Computed values

Q: What does HSE06 hybrid DFT give for Ta5VNi2 in P-4m2?
A: The density of states within about 0.4 eV of the Fermi energy is 0.756 states/eV per atom.

Task: estimate the HISS result for a germanium substitutional on indium (Ge_In) (site 1 of 6) in Au₅Ag₄In₆ in Cm (1 in 18).
Answer: density of states within about 0.4 eV of the Fermi energy 0.287 states/eV per atom

Task: estimate the r²SCAN+SOC result for a neutral nitrogen vacancy (V_N) in CaLa₂SbN in P4/mmm (40-atom cell).
Answer: density of states within about 0.4 eV of the Fermi energy 0.699 states/eV per atom

Task: estimate the BEEF-vdW result for Ti₇MoCN₃ in Cm.
Answer: density of states within about 0.4 eV of the Fermi energy 0.520 states/eV per atom

Task: estimate the HSE06 hybrid DFT result for Ta2WSn in Ama2.
Answer: density of states within about 0.4 eV of the Fermi energy 0.313 states/eV per atom

Q: What does HSE06 hybrid DFT give for Ru2PtNiAl4 in P4mm?
A: The density of states within about 0.4 eV of the Fermi energy is 0.242 states/eV per atom.

Task: estimate the r²SCAN+rVV10 result for ordered PtSe₁.₈Te₀.₂ in P1.
Answer: density of states within about 0.4 eV of the Fermi energy 0.253 states/eV per atom

Q: What does HSE06 hybrid DFT give for MgAgLa4HgSn in Pmmm?
A: The density of states within about 0.4 eV of the Fermi energy is 0.772 states/eV per atom, the Voigt–Reuss–Hill shear modulus is 20.65 GPa, the Hill Young's modulus E_H is 53.87 GPa, the highest Γ-point phonon frequency of the simulation cell is 193.1 cm-1, the ν_VRH is 0.305 and the longitudinal sound speed in the polycrystalline material is 3.259 km/s.

Task: estimate the HSE06 hybrid DFT result for Sc₄P₃S in Cmmm.
Answer: density of states within about 0.4 eV of the Fermi energy 0.198 states/eV per atom

Task: estimate the r²SCAN+D3(BJ) result for neutral interstitial arsenic (Asᵢ) in CaLaPd₅As₂ in P4/mmm (36-atom cell).
Answer: density of states within about 0.4 eV of the Fermi energy 0.354 states/eV per atom

Q: What does HSE06 hybrid DFT give for a hafnium substitutional on titanium (Hf_Ti) in TiPdGe in P-62m (11.1% Hf)?
A: The density of states within about 0.4 eV of the Fermi energy is 0.331 states/eV per atom.

Q: What does r2SCAN meta-GGA give for a potassium substitutional on barium (K_Ba) in BaPd₅ in P6/mmm (1 in 6)?
A: The density of states within about 0.4 eV of the Fermi energy is 0.855 states/eV per atom.

Q: What does optB88-vdW give for TiMo₅Pt₂ in P-4m2?
A: The density of states within about 0.4 eV of the Fermi energy is 1.039 states/eV per atom.

Q: What does LAK give for a neutral indium vacancy (V_In) (site 2 of 2) in NiIn₂Te₄ in I-4 (35-atom cell)?
A: The density of states within about 0.4 eV of the Fermi energy is 0.696 states/eV per atom.

Q: What does DFT (PBEsol) give for a neutral tin vacancy (V_Sn) in ordered RuGe₀.₅Sn₀.₅ in P4/mmm (32-atom cell)?
A: The density of states within about 0.4 eV of the Fermi energy is 0.407 states/eV per atom.

Task: estimate the HSEsol result for AuCu₆Sn₅ in P-6m2.
Answer: density of states within about 0.4 eV of the Fermi energy 0.304 states/eV per atom

Q: What does r2SCAN meta-GGA give for an iron substitutional on aluminum (Fe_Al) in Ca₃AlO in Pm-3m (12.5% Fe)?
A: The density of states within about 0.4 eV of the Fermi energy is 0.477 states/eV per atom and the maximum local spin moment is 3.653 Bohr magnetons.

Q: What does HISS give for a neutral tantalum-on-selenium antisite (Ta_Se) (next to 1 Sn and 2 Ta) in HfTa₂SnSe₈ in P2/m (36-atom cell)?
A: The density of states within about 0.4 eV of the Fermi energy is 0.164 states/eV per atom.

Q: What does vdW-DF3-opt2 give for a neutral Si-on-Ge antisite (4-fold site) in GeSiC3 in Cm (30-atom cell)?
A: The density of states within about 0.4 eV of the Fermi energy is 0.123 states/eV per atom.

Q: What does DFT-LDA give for a zirconium substitutional on niobium (Zr_Nb) in TiNb₂V₂B₆ in Cmmm (1 in 8)?
A: The density of states within about 0.4 eV of the Fermi energy is 0.257 states/eV per atom.

Q: What does DFT (PBEsol) give for Cr₂C in R-3m?
A: The density of states within about 0.4 eV of the Fermi energy is 0.872 states/eV per atom.

Q: What does r2SCAN meta-GGA give for a vanadium substitutional on tantalum (site 1 of 3) in Ta₅In in C2/m (1 in 20)?
A: The density of states within about 0.4 eV of the Fermi energy is 0.819 states/eV per atom.

Q: What does HISS give for Ti₃TaNb₂Ru₆ in P-3m1?
A: The density of states within about 0.4 eV of the Fermi energy is 0.549 states/eV per atom.

Task: estimate the optB88-vdW result for Sb substituting for Ag (site 2 of 2) in AuAg2GeSe4 in I-4 (1 in 8).
Answer: density of states within about 0.4 eV of the Fermi energy 0.447 states/eV per atom

Task: estimate the HSE06 hybrid DFT result for V3Al in Pm-3n.
Answer: density of states within about 0.4 eV of the Fermi energy 1.133 states/eV per atom

Q: What does vdW-DF-cx give for Ba₃SrCa₂Mg₂ in Immm?
A: The density of states within about 0.4 eV of the Fermi energy is 1.098 states/eV per atom.

Q: What does vdW-DF3-opt1 give for a neutral Cu-on-Pt antisite (site 2 of 4) in Pt9Cu2In in P4/mmm (24-atom cell)?
A: The density of states within about 0.4 eV of the Fermi energy is 0.842 states/eV per atom.

Task: estimate the vdW-DF-cx result for ZrIrSn in P-62c.
Answer: density of states within about 0.4 eV of the Fermi energy 0.384 states/eV per atom

Q: What does r2SCAN meta-GGA give for a barium substitutional on potassium (Ba_K) (12-fold site) in K₈Na₃Tl₁₃ in R-3m (1 in 8)?
A: The density of states within about 0.4 eV of the Fermi energy is 0.245 states/eV per atom.

Q: What does DFT (PBEsol) give for Li₂RuSnO₆ in Pnn2?
A: The density of states within about 0.4 eV of the Fermi energy is 0.360 states/eV per atom, the DOS spin polarization near E_F is 47.44 %, the Voigt–Reuss–Hill shear modulus is 45.97 GPa, the Hill Young's modulus E_H is 119.2 GPa, the maximum local spin moment is 1.027 Bohr magnetons and the ν_VRH is 0.296.

Task: estimate the r²SCAN+SOC result for Cu₂GeSe₃ in P31m.
Answer: density of states within about 0.4 eV of the Fermi energy 0.438 states/eV per atom

Q: What does HSE06+D3(BJ) give for Hf₂Zr₃Se₇Te₃ in P1?
A: The density of states within about 0.4 eV of the Fermi energy is 0.103 states/eV per atom.